According to PBEsol ΔSCF on r²SCAN+rVV10 geometries, a surface Hf atom (bonded to 6 O; 0.8 Å below the adsorbate-free surface's top heavy atom) beside intact adsorbed H2O2 on clean monoclinic HfO2(001) surface (adsorbed at an areal density of 0.95/nm²) (remark: its lab check passed, but had no case like this; the surface is metastable, as it has a lower form; at best metastable, as a reacted form is lower; a bond of the surface opens; less sure for a transition metal in a compound) has a Hf 4f7/2 CLS relative to the substrate component of -0.06 eV.